We ran ωB97M-V//ωB97X-D3(BJ) on the homogeneous gas reaction in which SiH(CH3)3 and Al(CH3)3 swap ligands to yield Si(CH3)4 and AlH(CH3)2 (remark: not checked against measurements) and found that its enthalpy of the singlet transition state relative to the separated reactants at 298 K is 90.9 kJ/mol.
When the abstraction reaction SiH2Cl2 + H → SiHCl2 + H2 in the gas phase is calculated with ωB97M-V//ωB97X-D3(BJ) (remark: this method missed its lab check on activation energies), the activation enthalpy at 298 K relative to the separated reactants on the doublet surface is 14.1 kJ/mol.
When the gas-phase reaction GaMe2(NHEt) → GaHMe2 + HN=CHMe is calculated with CCSD(T)//PBE0-D3(BJ) (remark: not checked against measurements), the one-step enthalpic barrier at 298 K is 150.0 kJ/mol.
When the gas-phase reaction SnH3Cl → SnH2 + HCl is calculated with CCSD(T)//PBE0-D3(BJ) (remark: not checked against measurements), the one-step enthalpic barrier at 298 K is 199.1 kJ/mol.
We ran r2SCAN-D4//PBE0-D3(BJ) on the gas-phase reaction AlH2(dmap) → AlH(CH3N(CH3)CH2CH(CH2)O) + H2 (dmap: 1-dimethylamino-2-propoxide) (remark: the same calculation in ωB97M-V missed its lab check on main-group barriers) and found that its enthalpy barrier at 298 K for one step is 235.1 kJ/mol.
When the gas-phase silylation reaction SiCl(CH3)3 + SiH4 → CH3Si(CH3)2SiH3 + HCl is calculated with CCSD(T)//ωB97X-D3(BJ) (remark: not checked against measurements), the enthalpy of the singlet transition state relative to the separated reactants at 298 K is 254.5 kJ/mol.
We ran ωB97M-V//ωB97X-D3(BJ) on the gas-phase oxidative addition Ir(acac)(CO)2 + Si2H6 → Ir(SiH3)2(acac)(CO)2 (acac: acetylacetonate) (remark: this method missed its lab check on activation energies) and found that its enthalpy of the singlet transition state relative to the separated reactants at 298 K is 71.3 kJ/mol.
When the abstraction SiH2(CH3)2(g) + OH(g) → SiH(CH3)2(g) + H2O(g) is calculated with PW6B95-D3(BJ)//ωB97X-D3(BJ) (remark: the same calculation in ωB97M-V missed its lab check on activation energies), the activation enthalpy at 298 K relative to the separated reactants on the doublet surface is -9.2 kJ/mol.